DFT results

At the LDA+U level, CuAlW2O8 (C2/c) (remark: doubtful) shows a hole conductivity effective mass (directional harmonic mean) of 2.773 m0. At the DFT (LDA) level, YClBr<sub>2</sub> (C2/m) (remark: doubtful) shows a hole conductivity effective mass (directional harmonic mean) of 1.282 m0. According to DFT-r2SCAN, MgZnSi<sub>2</sub>SbP<sub>3</sub> (P1) has a hole conductivity effective mass (directional harmonic mean) of 0.278 m0 and an alloy formation enthalpy from the I-4 parent compounds MgZnSi<sub>2</sub>P<sub>4</sub> and MgZnSi<sub>2</sub>Sb<sub>4</sub> of 38.47 meV per atom. According to DFT (LDA), Bi<sub>2</sub>AlGaO<sub>6</sub> (Cm) has a hole conductivity effective mass (directional harmonic mean) of 0.853 m0 and a highest phonon frequency at q = 0 for the cell used in the calculation of 739.9 1/cm. According to DFT-HSE06, Cs<sub>3</sub>RbTlBr<sub>5</sub> (P1) (remark: doubtful) has a hole conductivity effective mass (directional harmonic mean) of 1.808 m0. At the DFT-PBEsol level, PbHg<sub>2</sub>ZnTeS<sub>3</sub> (Pmm2) shows a hole conductivity effective mass (directional harmonic mean) of 0.445 m0, a highest phonon frequency at q = 0 for the cell used in the calculation of 302.6 1/cm and an alloy formation enthalpy from the Pmm2 parent compounds PbHg<sub>2</sub>ZnTe<sub>4</sub> and PbHg<sub>2</sub>ZnS<sub>4</sub> of -3.277 meV per atom. According to DFT (LDA), ScHfTaO<sub>6</sub> (P4<sub>2</sub>nm) has a hole conductivity effective mass (directional harmonic mean) of 2.043 m0. At the OFR2 level, BaPdO<sub>3</sub> (P6<sub>3</sub>/mmc) (remark: doubtful) shows a hole conductivity effective mass (directional harmonic mean) of 2.741 m0. At the optB88-vdW level, CsSrAs (P4/nmm) shows a hole conductivity effective mass (directional harmonic mean) of 1.023 m0. At the v2-sregTM level, CuAl3As2Se2 (P-4m2) shows a hole conductivity effective mass (directional harmonic mean) of 0.498 m0. At the DFT-HSE06 level, CsNO3 (R32) (remark: doubtful) shows a hole conductivity effective mass (directional harmonic mean) of 5.343 m0. At the DFT-PBEsol level, Ga<sub>4</sub>Al<sub>3</sub>P<sub>7</sub> (R3m) shows a hole conductivity effective mass (directional harmonic mean) of 0.296 m0, a Voigt–Reuss–Hill shear modulus of 49.67 GPa, a Young's modulus E in the Hill approximation of 124.9 GPa, a second-order elastic constant C<sub>11</sub> of 161.1 GPa and a second-order elastic constant C<sub>12</sub> of 52.95 GPa. At the HLE16 level, BaLuF<sub>5</sub> (P4/mmm) (remark: doubtful) shows a hole conductivity effective mass (directional harmonic mean) of 4.690 m0. At the r2SCAN+SOC level, NaTlCaS<sub>2</sub> (C2/m) shows a hole conductivity effective mass (directional harmonic mean) of 0.827 m0. At the DFT-HSE06 level, Ba<sub>2</sub>CrNbO<sub>6</sub> (Fm-3m) (remark: not the ground state) shows a hole conductivity effective mass (directional harmonic mean) of 2.897 m0 and a maximum local spin moment of 2.604 μB. According to optB88-vdW, CaCu2SiTe4 (I-42m) has a hole conductivity effective mass (directional harmonic mean) of 0.506 m0.